First-principles data

Formula, Symmetry, Case, Functional, Remark, Result
amorphous In-Ga-Zn oxide (In:Ga:Zn = 2:1:1), -, "In atom (bonded to 5 O; 3.77 Å from the defect) at interstitial H (charge -1; as H on metal; nearest metals In at 1.8 Å, Ga at 2.6 Å, Zn at 2.7 Å, Zn at 2.7 Å and In at 2.7 Å)", HSE06 on r2SCAN geometries, "such values missed their lab check, which had only other elements; a learned potential made the glass; usually not the lowest form at this charge; includes a lasting rearrangement of the glass", ¹¹⁵In C_Q 288 MHz
the reaction Ni(tmeda)Cl2* + AlI3* → Ni(tmeda)Cl* + AlClI3* on Al/Ni-terminated NiAl(110), -, tmeda: tetramethylethylenediamine, RPBE//rev-vdW-DF2, the saddle is mainly another motion than the bond's breaking; further bonds break past the saddle, "E_TS − E_IS, with the reactants adsorbed separately as the initial state 0.38 eV"
asymmetric 74° grain boundary (-2 -8 5)/(6 -2 9) in L10 TiAl, -, -, PBEsol + Landauer transport, "the same calculation in r2SCAN missed its lab check on pure metals' clean boundaries; a lower structure may exist; a form of nearly equal energy has another resistance; without spin, though a magnetic state lies lower", RA product 1.32 fΩ m²; mean electron reflection probability for incidence from the (2̄ 8̄ 5) grain 54.2 %; mean electron reflection probability for incidence from the (6 2̄ 9) grain 52.6 %; Landauer conductance per unit cross-sectional area 0.4052 ×10¹⁵ S/m²
bare W(110) surface, -, "reaction Ru(EtCp)2 → Ru(EtCp)* + EtCp* (Ru(EtCp)2 = bis(ethylcyclopentadienyl)ruthenium), 1.13 nm² periodic slab, gas held at 10 Pa", transition-state theory on rev-vdW-DF2//r2SCAN+rVV10, this method missed its lab check on sticking probabilities; a higher saddle may lie on the way; crowded by its periodic images; the adsorbed molecule has a nearly broken bond; with estimated vibrations, "log10 of the surface reaction rate constant relative to the adsorbed state, k in s⁻¹, T = 250 °C 4.6"
pararammelsbergite (nickel diarsenide), -, "r2SCAN-relaxed structure, a < b < c", r2SCAN + spin-orbit coupling, -, areal ballistic conductance for transport normal to the (001) plane 0.143 ×10¹⁵ S/m²; areal ballistic conductance for transport normal to the (100) plane 0.118 ×10¹⁵ S/m²; areal ballistic conductance for transport normal to the (010) plane 0.122 ×10¹⁵ S/m²; areal ballistic conductance for transport normal to the (110) plane 0.123 ×10¹⁵ S/m²; areal ballistic conductance for transport normal to the (101) plane 0.127 ×10¹⁵ S/m²; areal ballistic conductance for transport normal to the (011) plane 0.135 ×10¹⁵ S/m²
amorphous In-Ga-Zn oxide (In:Ga:Zn = 2:2:1), -, O atom (of those within 4 Å) whose 1s level changes most at interstitial H (charge -1), LAK on r2SCAN geometries, such values missed their lab check; a learned potential made the glass; some sites aren't minima in HSE06; some sites include a lasting rearrangement of the glass; most sites probably have a lower form, "mean abs(C_Q) of ¹⁷O bonded to 3 In and 1 Ga (3 sites) 1.85 MHz; size of the quadrupole coupling C_Q of ¹⁷O (mean over the 3 sites where it's bonded to 4 In) 2.40 MHz; mean abs(C_Q) of ¹⁷O bonded to 1 In and 2 Ga (3 sites) 4.69 MHz; size of the quadrupole coupling C_Q of ¹⁷O (mean over the 4 sites where it's bonded to 1 In, 1 Ga and 1 Zn) 4.27 MHz"
cubic cobalt triphosphide, "Im3̄, no. 204", -, rev-vdW-DF2, not checked against measurements, "Δ_fH at T = 298 K, harmonic, referenced to Co(s) + black P -0.534 eV atom⁻¹"
acid–base equilibrium [CeCl(H₂O)₇]²⁺ ⇌ H⁺ + [CeCl(OH)(H₂O)₆]⁺ in aqueous medium, -, -, ωB97M-V/SMD//B3LYP-D4 with no outer waters and a literature proton hydration energy, this method missed its lab check; the method's mean absolute error on like measurements is 4.1 log units, acid dissociation exponent at 25 °C 7.2; Δ_rG⦵(25 °C) 41.2 kJ/mol
F_O in amorphous In-Zn oxide (In:Zn = 1:1), -, "net charge +1, threefold-coordinated fluoride, F–In distances 2.24, 2.31, 2.32 Å", r²SCAN, a learned potential made the glass, wavenumber of the highest harmonic normal mode of the defect in a frozen host 321 cm-1; Bader charge on that F atom -0.80 e
"amorphous mixed oxide of indium, gallium and zinc in the atomic proportions 1:1:2", -, "Zn atom (with a share of the trapped electrons; neighbours O at 1.97, 2.00 and 2.01 Å; nearest metal In at 2.53 Å; 2.34 Å from the defect) at an O vacancy holding one H (charge -1; as H on metal; the missing O was bonded to 1 In, 1 Ga and 2 Zn; nearest metals Zn at 2.1 Å, In at 2.3 Å, Zn at 2.3 Å, Ga at 2.5 Å and Ga at 3.4 Å)", r²SCAN, "a learned potential made the glass; metals trap two of the electrons, and in HSE06 such forms are almost never as stable as charge +1; includes a lasting rearrangement of the glass", Δn_s in the atomic sphere relative to the same atom without the defect 0.05
Mo(110) whose terrace holds 0.9 F atoms per nm², -, "etch step *MoF2 + *F → MoF3(g) (the Mo is an adatom, and takes F from the terrace), 1.12 nm^2 surface supercell", rev-vdW-DF2//r2SCAN+rVV10, not checked against measurements, barrier height 0.80 eV
1T-rhodium ditelluride, "P3̄m1, no. 164", after r2SCAN structural relaxation, PBEsol, "without dispersion, so weakly bound layers or chains may lie too far apart", "resistivity–mean free path product for transport along a, constant-λ approximation 11.6 ×10⁻¹⁶ Ω m²; c-axis ρ₀λ figure of merit in the constant-mean-free-path approximation 22.5 ×10⁻¹⁶ Ω m²; resistivity times electron mean free path (same λ for all states, from the directional mean of the conductivity) 13.8 ×10⁻¹⁶ Ω m²"
gas-phase ion-pair formation e⁻ + Ti(NHMe)4 → Ti(NHMe)3⁺ + NHMe⁻ + e⁻, -, -, r2SCAN-D4//ωB97X-D3(BJ), not checked against measurements, 0 K thermochemical threshold energy 8.83 eV
CaF2-type cobalt disilicide, -, "V_Co-mediated Ta_Co diffusion, path: the lowest for long-range travel", RPBE, not checked against measurements, "diffusion energy barrier 2.40 eV; pressure derivative of the migration barrier, dE_m/dP 5.9 Å³; strain derivative of the migration barrier for biaxial strain in the (001) plane (tensile positive), minimum over orientations -212 meV/%; maximum ∂E_m/∂ε_biax over orientations, (001) plane, tensile strain positive 110 meV/%; min. dE_m/dε over orientations (uniaxial stress ∥ [100], tensile ε > 0) -111 meV/%; (∂E_m/∂ε)_max over orientations, uniaxial stress along [100], tension positive 87 meV/%"
an intermediate of the gas-phase ligand exchange TaF5 + BCl3 → TaClF4 + BCl2F, -, "singlet, with both the old and the new bonds", ωB97X-D3(BJ), -, "ΔS(298 K, 1 bar) relative to separated reactants -157.8 J/(mol K); Σq_Hirshfeld (atoms of reactant 1) 0.06 e"
"loss of one H atom from adsorbed SiHCl₃ to the Co/Si-terminated CoSi(100) surface, leaving SiCl₃* and H*", -, -, r2SCAN+rVV10//rev-vdW-DF2, the same calculation in rev-vdW-DF2 missed its lab check; a pose with a barely broken bond is lower; it probably has a faster way to split; an earlier saddle may be higher; the slab's lower magnetic state isn't used; further bonds break past the saddle; the top lies below the separated reactants or products, transition-state energy relative to the adsorbed reactant -0.05 eV
elemental silicon, -, "Au_Si-Fᵢ associate, net spin moment: 2 μB for charge 0, 1 μB for charge -1", r²SCAN, it has rearranged away from the named sites; the spin is unsure; a lower electronic state was found; one vibration describes it poorly; such values missed their lab check, "electron–phonon coupling strength (Huang–Rhys factor) in charge state 0, from the geometry of charge state -1 20; 1D effective phonon energy ħΩ, charge 0, 0/-1 CCD 10 meV; electron–phonon coupling strength (Huang–Rhys factor) in charge state -1, from the geometry of charge state 0 15; 1D effective phonon energy ħΩ, charge -1, 0/-1 CCD 9 meV; free-to-bound emission linewidth at 0 K (hole capture in charge state -1) 0.06 eV"
reaction CuCl* → Cu* + Cl* on Al-terminated θ-CuAl2(001) precovered with 2.7 Al per nm², -, cell cross-section 1.46 nm^2, optB88-vdW//rev-vdW-DF2, the same calculation in rev-vdW-DF2 missed its lab check on clean surfaces' barriers; the surface itself rearranges; an adsorbed state may be short-lived; the saddle has no imaginary mode on a rigid slab, transition-state energy relative to the adsorbed reactant 0.04 eV
Fe in place of Ti paired with a vacancy of O at the head-to-tail 90° domain wall on (101) in tetragonal PbTiO3, -, "charge +1, defect at (0.5, 0.5, 0.5) and (0, 0.5, 0.5) of the non-polar parent's cell, one defect per 89 Å² of wall", PBEsol on r2SCAN+rVV10 geometries, not checked against measurements; a lower bound, total barrier to moving the same area of domain wall with no defect present 0.047 eV
magnesium monoxide, -, "Cᵢ defect, charge q = 0, 2S = 2", HSE06, -, d(C–O) to the closest O atom 1.28 angstrom; C–O stretching force constant for the nearest O atom 58.0 eV/Å²; C–Mg distance to the 3 nearest Mg neighbors 2.04 angstrom; harmonic carbon–magnesium stretch constant for the 3 closest magnesium atoms 8.7 eV/Å²
Hf_Cu in Cu(111) (site depth 4.1 Å), -, -, r2SCAN+rVV10 on rescaled rev-vdW-DF2 geometries, the same calculation in rev-vdW-DF2 missed its lab check on pure metals, Hf-for-Cu substitution energy vs. solid hafnium and copper 0.45 eV
InGaZnO₄ in a low-density amorphous state at 5.24 g/cm³, -, "O atom (neighbours Ga at 1.85 Å (which has 4 O), Ga at 1.85 Å (3 O), In at 2.25 Å (6 O), In at 2.47 Å (6 O); 2.79 Å from the defect) at an O vacancy holding two H (charge 0; as two H on metals; the missing O was bonded to 2 Ga and 1 Zn; nearest metals Ga at 1.9 Å, Zn at 2.1 Å, Ga at 2.2 Å, In at 3.4 Å and Ga at 3.7 Å)", r2SCAN ΔSCF, not checked against measurements; a learned potential made the glass, "E_B(O 1s) − ⟨E_B(O 1s, defect-free film)⟩ 0.09 eV"
amorphous In-Ga-Zn oxide (In:Ga:Zn = 3:1:2), -, "Ga atom (bonded to 4 O; 2.97 Å from the defect) at interstitial H (charge +1; as a hydroxyl; nearest metals Zn at 2.5 Å, In at 2.7 Å, Ga at 2.8 Å, Ga at 3.0 Å and In at 3.1 Å)", HSE06 on r2SCAN geometries, such values missed their lab check; a learned potential made the glass; the structure isn't a minimum in HSE06, ⁷¹Ga NMR quadrupolar coupling parameter C_Q 14.1 MHz
hexagonal molybdenum monocarbide, "P6̄m2, no. 187", "hydrogen trapped by the carbon vacancy, H coordinated by 6 Mo and 8 C", r2SCAN+rVV10 on rescaled r2SCAN geometries, not checked against measurements, "binding energy of interstitial hydrogen to the vacancy excluding ZPE (positive for attraction) 0.60 eV; vacancy trap binding energy for the hydrogen interstitial (attraction positive, r2SCAN ZPVE included) 0.74 eV"
interstitial In in organosilicate glass (SiCOH) with a CH3/Si ratio of 2/3, -, averaged over the lowest-energy site in each cell, r2SCAN+rVV10 on r2SCAN geometries, not checked against measurements; the glass is a bond-switching model; inside a band, trap level E_t − E_v (2+/+) -0.46 eV
MoCl₄ adsorbate on the Si termination of hexagonal MoSi₂(101̄1), -, -, detailed balance with unit sticking on optB88-vdW//rev-vdW-DF2, "the same calculation in rev-vdW-DF2 missed its lab check on binding energies; the surface itself rearranges; some starts fell apart, so it may be short-lived", log10 of the thermal desorption rate constant k_des in s⁻¹ at 200 °C -6.9; log10 of the thermal desorption rate constant k_des in s⁻¹ at 300 °C -2.5; log10 of the thermal desorption rate constant k_des in s⁻¹ at 400 °C 0.5
"GaSe monolayer, free-standing, with one top-side Se point vacancy and one Li atom", -, adsorbed state for incidence from below, r2SCAN+rVV10, -, atoms-in-molecules (AIM) charge on Li 0.91 e; Hirshfeld moment on Li 0.00 μ_B; total magnetization 1 μ_B; closest Li–Se distance 2.53 angstrom
"amorphous mixed oxide of indium, gallium and zinc in the atomic proportions 10:1:1", -, "O atom (bonded to 2 In and 1 Ga at 1.87 to 2.21 Å), defect-free quenched configuration #4", LAK on r2SCAN geometries, such values missed their lab check; a learned potential made the glass, ¹⁷O C_Q 5.67 MHz
ZrNiSb, Pnma, "r2SCAN structure, axes b < a < c", PBEsol + Boltzmann transport with a constant mean free path, not checked against measurements, "orbital MR (B ⊥ I, Bλ = 100 T nm, three-axis average) 1.5 %; orbital MR (B ⊥ I, Bλ = 1000 T nm, three-axis average) 43 %; longitudinal orbital magnetoresistance Δρ/ρ at Bℓ = 100 T nm, averaged over three axes 0.87 %; longitudinal orbital magnetoresistance Δρ/ρ at Bℓ = 1000 T nm, averaged over three axes 23 %"
"bare NiSi(010), in the setting Pnma, whose b is the shortest axis", -, "Cl atom (bonded to Si of the surface; one of 3 alike) of reacted InCl3 (split into In (on Ni) and 3 × Cl (on Si)), coverage 0.89 per nm²", r2SCAN ΔSCF on r2SCAN+rVV10 geometries, "not checked against measurements; the thin slab distorts; the surface is metastable, as it has a lower form; other products may be lower", "Cl 2p3/2 core-level shift (CLS) from Cl bound to In in gas-phase InCl₃ after conversion to the vacuum scale by adding the adsorbate-free surface's work function -2.34 eV; ΔBE_initial(Cl 2p3/2) vs. Cl bonded to In in InCl₃(g), with Φ of the adsorbate-free surface added 0.12 eV; final-state term of ΔBE(Cl 2p3/2) vs. Cl bonded to In in gas-phase InCl₃, after adding the work function Φ of the adsorbate-free surface -2.46 eV"
"loss of one H atom from adsorbed AlHI to the Al/Rh-terminated RhAl(110) surface, leaving AlI* and H*", -, -, rev-vdW-DF2, this method missed its lab check; a bond is so stretched that an adsorbate may be little more than its pieces, transition-state energy relative to the adsorbed reactant 0.01 eV
(2×1)-reconstructed Ge(100) surface with each dimer capped by one OH and one H and all OH on the same side of the row, -, "band of the rock of CH3 bonded to C (mixed with the rock of CH3 bonded to N; the highest in wavenumber of 3 such; 4 modes per cell) at the reacting site after the step O-H* + Hf(NEtMe)4 → O-Hf(NEtMe)3* + HNEtMe, supercell cross-section 1.3 nm²", rev-vdW-DF2, not checked against measurements; the product may have lower forms, out-of-plane IR intensity per cell 11 km/mol